Within r2SCAN+rVV10//rev-vdW-DF2, the reaction hfac* + NH3* → Hhfac* + NH2* on Ru(0001) (Hhfac: hexafluoroacetylacetone (enol), hfac: hexafluoroacetylacetonate) (remark: not checked against measurements) is found to have a ΔE of reaction with adsorbates at infinite separation of 0.32 eV.
The reaction MoOCl4 → MoOCl3* + Cl* on F-terminated amorphous Al₂O₃ (7.2 F nm⁻²) (simulation cell cross-section 1.11 nm²) was studied in rev-vdW-DF2//r2SCAN+rVV10 (remark: not checked against measurements; one patch of a glass that a learned potential made; the slab has a lower form), where its E(adsorbed products) − E(separated reactants) equals -0.86 eV.
Within r2SCAN+rVV10//rev-vdW-DF2, the reaction Ru(tmm)* → Ru(CH2C(CH)CH2)* + H* on Al-terminated RuAl(100) (tmm: trimethylenemethane) (remark: this method puts whole depositions too far uphill) is found to have a ΔE of reaction with adsorbates at infinite separation of 1.13 eV.
Within optB88-vdW//rev-vdW-DF2, formation of cyclo[CCH₂CH(O)CHCHCH]* and H* from cyclo[CH(O)CH₂CHCHCHCH]* on the Mo(110) facet (remark: not checked against measurements) is found to have a ΔE of reaction with adsorbates at infinite separation of -0.35 eV.
the decomposition of adsorbed CNH₂ to adsorbed NH₂ and adsorbed atomic carbon over the Si-terminated (011) surface of MnP-structured RhSi (lattice constants b < a < c) was studied in r2SCAN+rVV10//rev-vdW-DF2 (remark: not checked against measurements), where its ΔE of reaction with adsorbates at infinite separation equals -0.07 eV.
decomposition of surface-bound RuI₃ to RuI₂* and I* on Ru/Si-terminated CsCl-type RuSi (110) was studied in optB88-vdW//rev-vdW-DF2 (remark: this method puts whole depositions too far uphill), where its ΔE of reaction with adsorbates at infinite separation equals -0.06 eV.
The reaction Si-CH3 + H2O → Si-OH + CH4 of one molecule with one Si-CH3 bond in hydrogenated amorphous SiCN with 39 atomic percent hydrogen (simulated as Si₃₆N₂₂C₂₈H₅₄) (minimum over the sampled bonds of this type) was studied in r2SCAN on r2SCAN+rVV10 geometries (remark: the same calculation in r2SCAN+rVV10 missed its lab check on reaction energies; the glass is a bond-switching model), where its energy of reaction (referenced to the free gas and pristine glass, with the byproduct desorbed to the gas phase, negative when favorable) equals -1.85 eV.
Within RPBE//rev-vdW-DF2, the reaction Rh(acac)(cod)* + O* → Rh(CH3C(O)CHC(CH2)O)(cod)* + OH* on Rh(211) (acac: acetylacetonate, cod: 1,5-cyclooctadiene) (remark: this method puts whole depositions too far uphill) is found to have a ΔE of reaction with adsorbates at infinite separation of -0.72 eV.
Within rev-vdW-DF2//r2SCAN+rVV10, the reaction CH3S* + H2O → MeSH + OH* at a full inhibitor layer of methanethiol (bound by MeSH → CH3S* + ½ H2; 6.1 per nm²) on bare copper(111) (simulation cell cross-section 1.48 nm²) (remark: r2SCAN+rVV10 missed its lab check on layers' densities and losses) is found to have an E(adsorbed products) − E(separated reactants) of 0.72 eV, a reaction energy including product desorption, relative to the separated reactants of 1.04 eV and a by-product desorption energy of 0.32 eV.
CH₂N_ads → CH₂_ads + N_ads on silicon-terminated TaSi₂(101̄2) was studied in rev-vdW-DF2 (remark: not checked against measurements; the surface itself rearranges), where its ΔE of reaction with adsorbates at infinite separation equals -0.51 eV.
Within RPBE//r2SCAN+rVV10, the reaction PC4H11O3* → PC4H10O2* + HO* at a full inhibitor layer of butylphosphonic acid (bound by BuPO3H2 → PC4H10O3* + ½ H2; 5.4 per nm²) on bare tungsten(110) (simulation cell cross-section 1.48 nm²) (remark: r2SCAN+rVV10 missed its lab check on layers' densities and losses; other bonds change too; the initial surface has a lower form; the products may lie far above their lowest places) is found to have a ΔE_rxn to the adsorbed products of 0.29 eV.
the reaction NiCl2* + Al* → AlCl* + NiCl* on Al/Ni-terminated NiAl(110) was studied in optB88-vdW//rev-vdW-DF2 (remark: this method puts whole depositions too far uphill), where its ΔE of reaction with adsorbates at infinite separation equals -0.95 eV.